CsRbAgInF<sub>6</sub> (F-43m) was studied in PBE (remark: doubtful), where its harmonic mean of the directional hole effective masses equals 1.922 m₀.